Calculated properties

Y2H2BrI3 (space group P3m1), neutral Li_i defect, supercell of 32 atoms by rev-vdW-DF2 -> calculated widest DOS gap near the Fermi level E_F 2.850 eV, calculated energy of the lowest unoccupied state relative to the highest occupied state 0.000 eV
Pb7Se6Te(001) surface (space group C2/m), t_film = 9.6 Å by hybrid DFT (HSE06) -> calculated minimum vertical band gap 1.446 eV
Sr2AuAl (space group R3m), neutral Al_Au defect, supercell of 52 atoms by hybrid DFT (HSE06) -> N(E) within ~0.4 eV of E_F 0.687 states/eV per atom
NaCl-type GaN, Ir_Ga defect, 1-in-27 replacement by AM05 (remark: doubtful) -> calculated widest DOS gap near the Fermi level E_F 0.236 eV [experiment: undoped GaN (phase not stated): band gap 3.5 eV (1.6 K)]
Pt2AgB (space group P21/m) by DFT-PBEsol (remark: doubtful: it relaxed to a cell whose proportions differ from the given one's by over 8%) -> formation energy -0.20 eV/atom
stishovite (SiO2) (space group P42/mnm), Au substituting for Si, 1 in 16 by DFT-PBEsol -> net spin magnetic moment per cell 1 Bohr magnetons, largest local spin magnetic moment μ_spin 0.436 Bohr magnetons
skippenite (Bi2Se2Te) (space group R-3m), Re_Bi defect, 1-in-14 replacement by DFT (r2SCAN) -> net spin magnetic moment per cell 2 Bohr magnetons, largest local spin magnetic moment μ_spin 1.367 Bohr magnetons
Au7CuAl2 (space group I4/mmm), neutral Cu_Al defect, supercell of 30 atoms by DFT (r2SCAN) -> N(E) within ~0.4 eV of E_F 0.300 states/eV per atom